Calculated properties

compound  space group  system  functional  result
HfNb3Si4  Pmmm  -  DFT-PBEsol  formation energy from the elements -0.44 eV per atom
indium monoselenide (InSe)  I4/mcm  lattice parameters set to InTe values  DFT-PBEsol  lowest zone-center optical phonon frequency (negative if imaginary) -48.20 1/cm
ordered SnSe0.5Te0.5  Amm2  ε_biax = +1.5% in the (001) plane  PBE+rVV10L  volume 30.0 Å³/atom
Ag2I3  R-3c  lattice parameters set to Ag2Br3 values  DFT-r2SCAN  density of states within about 0.2 eV of the Fermi energy 0.792 states/eV per atom